La3NaAu2O6 (space group No. 12)
functional: PBEsol
average distance from the Na site to its 2 nearest neighbors: 2.145 angstrom

Sc4InGaN6 (space group No. 6)
functional: PBEsol
G_VRH: 117.5 GPa
Hill-averaged Young's modulus: 295.9 GPa
ν (Hill average): 0.259
aggregate compressional wave velocity V_P: 8.048 km/s
transverse elastic wave velocity in the polycrystal: 4.589 km/s